We ran r2SCAN on r2SCAN+rVV10 geometries on a surface Si atom (bonded to 3 N, and to C of the adsorbate; 0.2 Å below the adsorbate-free surface's top heavy atom; one of 2 alike) beside reacted MgCp2 (split into C5H5Mg (on N and Si) and C5H5 (on Si)) on bare (0001) face of beta-Si₃N₄ (at a coverage of 0.67/nm²) (remark: the surface is metastable, as it has a lower form; other products may be lower) and found that its ground-state Bader charge of Si is 2.95 e, its Si Bader charge (core-hole state, incl. hole charge) is 2.52 e and its peak-to-peak variation of the initial-state silicon 2p3/2 shift among like atoms is 0.09 eV.
We ran DFT (r2SCAN) on a complex of P substituting for C and a Si vacancy (P_C–V_Si) in 4H-carborundum (4H polytype, charge -3, on the Si site with 4 C at 1.88 to 1.89 Å and the C site with 4 Si at 1.89 Å, atom: Si with 3 C at 1.88 to 1.91 Å and 1 P at 2.18 Å, 2.2 Å from the defect) and found that its ground-state Bader charge of Si is 2.53 e and its defect-induced change in the Bader charge on silicon is -0.20 e.